DFT results

reaction CHF₂Cl(g) + e⁻ → CHF₂⁺(g) + Cl⁻(g) + e⁻ by r2SCAN-D4//ωB97X-D3(BJ) (remark: not checked against measurements) => thermochemical threshold energy at 0 K 8.81 eV
monoclinic (P21/c) ZrO2 with Y on 6.25% of the cation sites, Ti on 3.12% of the cation sites and compensating vacancies on 1.56% of the O sites, stress-free, one quasi-random Zr29Y2TiO63 cell by PBEsol (remark: not checked against measurements) => energy relative to the polar Pca21 phase -48.8 meV per formula unit
breaking of the Al-Sb bond in a cluster model of AlSb, Al(OH)₂(H₂O)-SbH₂, on reaction with HF in the aqueous phase, 3 additional explicit H₂O, etchant at 1 mol L⁻¹, path starting with binding of the new group at the metal center by ωB97M-V/SMD//B3LYP-D4 (remark: this method missed its lab check; the change with temperature is unreliable; the metal has fewer neighbors than in many solids, so may react far more easily than its film; the metal may hold too few waters; ωB97M-V's barriers on metals are below measured ones) => Gibbs energy barrier at 80 °C (largest rise from the reactants or any minimum reached first) 31.9 kJ/mol, log10 of the Eyring rate per bond in s⁻¹ (80 °C, 1 mol/L of etchant) 8.2
an O vacancy in amorphous Ga-Zn oxide (Ga:Zn = 1:1), 162-atom sample no. 6 by HSE06 (relaxed in HSE06) + transition-state theory with r2SCAN prefactors (remark: a learned potential made the glass; not checked against measurements) => log10 of the defect's diffusivity in cm²/s (charge +2, at 100 °C) -23.8, log10 of the defect's diffusivity in cm²/s (charge +2, at 200 °C) -19.3, log10 of the defect's diffusivity in cm²/s (charge +2, at 300 °C) -16.4, log10 of the defect's diffusivity in cm²/s (charge +2, at 400 °C) -14.3
H-covered 4H-SiC(0001) with one adatom bound to each topmost Si, etch step (*C)3SiH + CF3(g) → (*C)3Si• + CHF3(g) (CF3• taking H), supercell cross-section 0.98 nm² by transition-state theory on HSE06-D3(BJ)//r2SCAN+rVV10 (remark: this method missed its lab check on barriers; on the hexagonally stacked one of this polytype's two terraces; semilocal DFT tends to lower or remove radicals' barriers) => log10 of the rate of crossing the barrier in s⁻¹ (from the gas at 1 Torr, per free site, 25 °C) 3.1, log10 of the rate of crossing the barrier in s⁻¹ (from the gas at 1 Torr, per free site, 250 °C) 2.9, log10 of the rate of crossing the barrier in s⁻¹ (from the gas at 1 Torr, per free site, 600 °C) 3.0, log10 of the rate constant of crossing the barrier in s⁻¹ (from the adsorbed state, 25 °C) 11.4, log10 of the rate constant of crossing the barrier in s⁻¹ (from the adsorbed state, 250 °C) 11.8
Co at the coincidence interface of Cu(111) with Ta-terminated WC-type TaN(0001), one solute atom per 0.66 nm², matched at 4:3 surface cells, rotated by 30°, TaN strained by -0.6% and -0.6% by RPBE (remark: the same calculation in r2SCAN missed its lab check; an idealized interface, with no sites tried inside the TaN; the conductor would break within itself first) => Rice-Wang change in the work of separation per solute atom (negative if embrittling) (solute on the TaN fracture surface) -0.27 eV
m-HfO₂(001), clean surface, etch step CH3Cl(g) → CH3 (on 1 O) + Cl (on 2 Hf) (CH3Cl breaking its C-Cl bond), 1.06 nm^2 surface supercell by r2SCAN+rVV10 (remark: the surface is metastable, as it has a lower form) => Cl-C distance at the transition state (a bond that the reaction breaks) 2.46 Å, lower bound on the transition state's imaginary frequency 528 cm-1
TiN(100) surface carrying 16.8 adsorbed oxygen atoms per nm², with no adsorbates beforehand, reaction H2O(g) → O(surface) + H2(g), 0.71 nm^2 surface supercell by RPBE//r2SCAN+rVV10 (remark: not checked against measurements; a rebuilt layer, which a real surface needn't reach; the slab may be too thin) => mean reaction energy (from zero up to this coverage) -0.52 eV
ZrIr₃B₄ [P6₃/m, no. 176], r²SCAN geometry by PBEsol => ballistic conductance per area (across the (0001) plane) 0.551 ×10¹⁵ S/m², ballistic conductance per area (across the (10-10) plane) 0.292 ×10¹⁵ S/m², ballistic conductance per area (across the (11-20) plane) 0.293 ×10¹⁵ S/m², ballistic conductance per area (across the (10-11) plane) 0.507 ×10¹⁵ S/m²
the reaction Al(CH3CH(CH3)O)(CH3)2* → Al(CH3)2* + CH3CH(CH3)O* on Al-terminated γ-TiAl(110) by RPBE//rev-vdW-DF2 => activation barrier from the adsorbed reactant 0.72 eV, energy of the transition state relative to the gas-phase reactant -0.02 eV
gaseous RhCl(NH2)⁺, cation of: amidochlororhodium by ωB97M-V//ωB97X-D3(BJ) => ground-state spin multiplicity 3
bare Ru(0001), C atom (bonded to 3 H and C) of intact adsorbed MeCHO, coverage 0.99 per nm² by PBEsol ΔSCF on r2SCAN+rVV10 geometries (remark: not checked against measurements; at best metastable, as a reacted form is lower) => core-level C 1s binding-energy shift (relative to C bonded to 3 H and C in gaseous MeCHO, after adding the adsorbate-free surface's work function) -1.81 eV
low-density a-InGaZnO₄ (ρ = 5.53 g/cm³), 96 O atoms, defect-free, melt-quenched sample 4 by r²SCAN (remark: not checked against measurements; a learned potential made the glass) => mean initial-state O 1s binding-energy shift (of the 5 bonded to 3 In, relative to the mean of all) -0.49 eV, mean initial-state O 1s binding-energy shift (of the 3 bonded to 3 In and 1 Zn, relative to the mean of all) 0.09 eV, mean initial-state O 1s binding-energy shift (of the 10 bonded to 1 In and 2 Ga, relative to the mean of all) 0.36 eV, mean initial-state O 1s binding-energy shift (of the 15 bonded to 1 In, 1 Ga and 1 Zn, relative to the mean of all) -0.23 eV, mean initial-state O 1s binding-energy shift (of the 9 bonded to 1 In, 1 Ga and 2 Zn, relative to the mean of all) 0.07 eV
decomposition of surface-bound Zn(C₂H₅)₂F to surface-bound Zn(C₂H₅)₂ and fluorine adatom on Mo(110) by harmonic transition-state theory on r2SCAN+rVV10//rev-vdW-DF2 (remark: the same calculation in rev-vdW-DF2 missed its lab check on barriers; the path may not begin at the reactant's pose; no saddle was found on the path) => log10 of the backward rate constant in s⁻¹ (300 °C, per site at unit coverages) 11.5
gas-phase ion-pair formation e⁻ + AlMe2(NH2) → AlMe(NH2)⁺ + CH3⁻ + e⁻ by PBE0-D3(BJ)//ωB97X-D3(BJ) (remark: not checked against measurements) => thermochemical threshold energy at 0 K 9.96 eV
Mg at the Σ9 (221)[1-10] symmetric tilt grain boundary in fcc Cu, one solute atom per 0.77 nm² by r²SCAN (remark: not checked against measurements) => free-surface segregation energy from a substitutional site in bulk Cu (negative if bound) (solute at its most stable site on either fracture surface) -0.76 eV